DFT results

Formula & System & Functional & Remark & Change in adsorption energy from the clean surface (positive if weaker) [eV] \\
\hline
H2 adsorbed on Ru(0001) precovered with 1.9 dmbd per nm² & 1.59 nm² cell, dmbd: 2,3-dimethylbutadiene & r2SCAN+rVV10//rev-vdW-DF2 & the same calculation in rev-vdW-DF2 missed its lab check on clean surfaces; an adsorbed state may be short-lived; it may split as it lands; the clean surface's cell may differ in width & 0.06 \\
adsorbed MoCl$_5$ on Mo(110) with preadsorbed Zn at 14.3 atoms/nm² & in-plane cell area 1.12 nm² & r2SCAN+rVV10//rev-vdW-DF2 & the same calculation in rev-vdW-DF2 missed its lab check on clean surfaces; an adsorbed state may be short-lived; it may split as it lands & 3.10 \\
RhCp(CO)2 adsorbed on Rh(111) precovered with 5.7 NH per nm² & in-plane cell area 1.57 nm² & rev-vdW-DF2 & this method missed its lab check on clean surfaces; it may split as it lands & 0.72 \\